DFT results

- Si vacancy near the interface of ZrO2/SiO2 on (001)-oriented Si, 1.7 Å into the Si from interface 1, the upper (001) face of Si against SiO2, at a site bonded to 4 Si, Fermi level at the VBM of Si, against Si: HISS (remark: one site in one model; a nearby site is lower; a lower state of another sort isn't counted; includes a wider rearrangement of the stack; not converged with the cell's size; not checked against measurements) E_form(q = -2) 6.29 eV